DFT results

- Mo (Im-3m), O_i–S_Mo defect pair, 108-site supercell, 4.09 Å apart, sharing 1 host neighbour, O beside 5 Mo: DFT-r2SCAN off-centre shift of sulfur relative to its lattice site 0.49 Å